We ran DFT (r2SCAN) on a (010)-oriented AgGaO2 surface in Pna21, #33 (14.2 Å thick layer) and found that its ionization potential is 6.30 eV.

When a (100)-oriented Na2CdGeO4 surface in I-4, #82 (12.8 Å thick layer) is calculated with DFT-LDA, the ionization potential is 6.23 eV.